formula, case, functional, remark, result
"indium gallium oxide (amorphous, 3 In per 1 Ga)", "O atom (bonded to 1 In and 2 Ga at 1.83 to 2.15 Å), pristine structure from quench run 8", HSE06 on r2SCAN geometries, such values missed their lab check; a learned potential made the glass, ¹⁷O quadrupolar coupling constant C_Q 5.10 MHz
"Ge(100)-(2×1), with one OH and one H on each dimer, and every OH on the same side of the row", "band of the Hf-N stretch of N bonded to two C and Hf (mixed with the N-C stretch of CH2 bonded to C and N; the 2nd highest in wavenumber of 3 such; one mode per cell) at the reacting site after the step O-H* + Hf(NEtMe)4 → O-Hf(NEtMe)3* + HNEtMe, 1.3 nm² cell", GGA-PBEsol, the product may have lower forms, harm. freq. 502 1/cm
amorphous Ga-Zn oxide (Ga:Zn = 5:1), "O atom (neighbours Ga at 1.80 Å (which has 4 O), Ga at 1.80 Å (4 O); 2.58 Å from the defect) at an O vacancy with one H 2.9 Å away (charge -1; as H on metal; the missing O was bonded to 3 Ga; the metals nearest to the vacant site are Ga at 1.5 Å, Ga at 1.6 Å, Ga at 2.1 Å, Ga at 3.1 Å and Ga at 3.5 Å)", r2SCAN ΔSCF, "not checked against measurements; a learned potential made the glass; metals trap two of the electrons; without the cell's charged background, about 0.2 eV higher per unit of positive charge", XPS chemical shift ΔEb of the O 1s level relative to its mean in the defect-free film -0.73 eV
amorphous In-Ga oxide (In:Ga = 2:1), "In atom (bonded to 6 O; 3.38 Å from the defect) at an O vacancy holding one H (charge +1; as H on metal; the missing O was bonded to 2 In and 1 Ga; nearest metals Ga at 1.9 Å, In at 2.1 Å, In at 2.2 Å, In at 3.4 Å and In at 3.6 Å)", r²SCAN, "not checked against measurements; a learned potential made the glass; without the cell's charged background, about 0.2 eV higher per unit of positive charge; with the core hole its sign may differ", initial-state In 1s core-level shift (CLS) from the mean In binding energy in the defect-free film -0.23 eV; initial-state indium 1s core-electron binding energy minus that of the same atom without the defect -0.03 eV